Within r2SCAN with semicore states, a Ga atom (bonded to 4 O at 1.84 to 1.86 Å) in low-density a-InGaZnO<sub>4</sub> (ρ = 5.24 g/cm³) (defect-free, quenched sample 4) (remark: such values missed their lab check; a learned potential made the glass) is found to have a ⁷¹Ga C_Q of 9.6 MHz.